Simulation summary

Ge dangling bond (backed by three Ge) with added F near the interface of GeO2 on Ge(001) (model 2), distance from interface 1 into the Ge: 2.3 Å
functional: HISS
remark: one site in one model; the site was built around H, so may be tight; a lower structure may be missing; not checked against measurements
passivation energy E_pass vs. molecular F2 (E_F = E_v + E_g/2 of Ge, exothermic if negative): -3.90 eV
reaction energy ΔE of defect + HF → passivated defect + 1/2 H2 (Fermi level at Ge midgap, negative when exothermic): -0.86 eV

monoclinic ZrO2 in P21/c, vanadium (V, which isn't a vacancy) on Zr's site, charge +2, spin 1/2, about C1 symmetry, nucleus: Zr with 7 O at 2.01 to 2.32 Å, 2.15 Å from the atom with the most spin
functional: PBEsol on HSE06 geometries
remark: not checked against measurements; a lower, rearranged state exists
e²qQ/h (⁹¹Zr): -26.7 MHz

aminated monoclinic HfO2(001), with 3.8 bridging NH2 and 3.8 bridging OH per nm², recoil ejection of H from the surface, kick along the outward normal to the H atom, which has 1 H-O bond to the surface and lies 1.39 Å below the highest atom, 1.06 nm² cell at 0 K, one trajectory after a recoil of 6.002 eV
functional: r2SCAN molecular dynamics
force pulling the H atom back toward the surface at 40.21 fs: 0.01 eV/Å

sapphire (alumina), aluminum-site silicon, spin state with total moment 1 μB for defect charge -2 and 0 μB for defect charge -3
functional: DFT-r2SCAN
remark: one charge would lose its carrier to a band
generalized coordinate change ΔQ, charge states -2/-3: 5.12 amu^½ Å
largest atomic displacement between the -2 and -3 charge states: 0.73 angstrom

amorphous Si3N4 substrate covered with NH2 at 4.3 per nm² and NH at 4.3 per nm², etch step (*N)SiF3 + HF(g) + HF(g) → *NH + HF(g) + SiF4(g) (HF breaking the last Si-N back bond, with a second HF as the proton's relay; once the site has reacted with 2 HF), Si site with initial Si-F bond lengths of 1.57, 1.58 and 1.59 Å and Si-N of 1.68 Å, cleavage of the 1.68 Å bond, 1.16 nm² surface cell
functional: RPBE//r2SCAN+rVV10
remark: not checked against measurements; its edge-sharing tetrahedra may be unusually reactive; one patch of a glass that a learned potential made; one site of one small amorphous model; the reference surface relaxed to a lower form; the surface is metastable, as it has a lower form
energy of reaction for infinitely separated reactants and products: -1.15 eV

reactant-complex minimum on the gas-phase potential energy surface for the protolysis Al(CH3)3 + CH3C(O)OH → Al(CH3C(O)O)(CH3)2 + CH4, spin multiplicity 1
functional: PBE0-D3(BJ)//ωB97X-D3(BJ)
remark: not checked against measurements
enthalpy change from the free reactants at 298 K: -91.6 kJ mol⁻¹

reaction Ru(EtCp)(dmpd)* + H* → Ru(dmpd)* + EtCpH* on Ru(10-11), EtCpH: 1-ethylcyclopentadiene, dmpd: 2,4-dimethylpentadienyl
functional: rev-vdW-DF2
remark: this method puts whole depositions too far uphill
ΔE_rxn (species adsorbed separately): -2.81 eV

HfO2 in the polar orthorhombic Pca2_1 structure with N substituted on 3.12% and H on 3.12% of the anion sites, at zero stress, Hf32O60N2H2 supercell without domain walls, tensor axes: 1 long axis, 3 along P (P = 0 in fluorite)
functional: r2SCAN+rVV10
remark: not checked against measurements
elastic constant C11: 410 GPa
elastic constant C22: 413 GPa
elastic constant C33: 415 GPa
elastic constant C23: 137 GPa
elastic constant C13: 122 GPa
elastic constant C12: 156 GPa

ZrO2 (polar orthorhombic, No. 29) doped with Y and V on 9.38% and 9.38% of the cation sites respectively, stress-free, single Zr26Y3V3O64 special quasirandom structure, collective polarization reversal through the nonpolar tetragonal intermediate
functional: r2SCAN+rVV10
remark: the polar phase is strongly distorted
transition-state volume per cation: 34.25 Å3
calculated bandgap (at the transition state): 2.53 eV

interstitial C near the a-Al2O3/a-InGaZn4O7 interface, 1.8 Å into the amorphous InGaZn4O7 from interface 1, bonded to 3 O at charge +4, bonded to 1 O + 2 Zn at charge 0, Fermi level at the VBM of amorphous InGaZn4O7, against graphite
functional: DFT-HSE06
remark: one site in one model; not checked against measurements
formation energy (q = +1): 2.02 eV

rutile magnesium fluoride, fluorine-site bromine
functional: DD-RSH-CAM
remark: a charge may not be stable; the host's gap may be too wide
(2+/+) double donor level above the valence band: 5.18 eV
(2+/+) double donor level below the conduction band: 9.04 eV
(+/0) donor level above the valence band: 5.41 eV
(+/0) donor level below the conduction band: 8.80 eV

H out-diffusion at the Si-terminated hex-MoSi2(10-11) surface, 1.4 H atoms/nm², from the lowest-energy site at a depth of 2.15–4.3 Å to the lowest-energy site within 2.15 Å below the surface
functional: r2SCAN+rVV10 on rescaled rev-vdW-DF2 geometries
remark: not checked against measurements; not the effective barrier, as the route passes a lower minimum that would trap the atom
transition-state energy relative to the initial state, excluding zero-point energy: 0.13 eV